Sr2EuTaO6 (R-3); r²SCAN; saturation magnetisation μ_0M_s 0.48 T
Pd3Be (Cmcm); r²SCAN; L* 83; CIELAB a* -1; CIELAB b* 3; C* (CIELAB color) 3